DFT results

| Formula | Case | Method | Remark | Surface excess stress per side of the slab, parallel to the 7.11 Å cell axis (negative if compressive) [N/m] | Excess stress per surface transverse to the 7.11 Å cell edge (positive values tensile) [N/m] | Magnitude of the excess shear force per unit length per face along the 7.11 Å cell edge [N/m] |
|---|---|---|---|---|---|---|
| freestanding (111)-oriented HfO$_{2}$ thin film 5 cation layers thick, cut from the ferroelectric orthorhombic Pca2_1 phase | P along c, 2 F⁻ adsorbed on the P+ surface and 2 F substituting for O on the P− surface per 45 Å² | r²SCAN+rVV10 | not checked against measurements; includes the effect of the field from its faces' net charge | 3.37 | 3.13 | 1.24 |